Simulation summary

DFT-PBE predicts that Ge3SnSi2N8 [P1] has an energy of mixing from Ge3Si3N8 and Ge3Sn3N8 in the C2 structure of 50.16 meV/atom.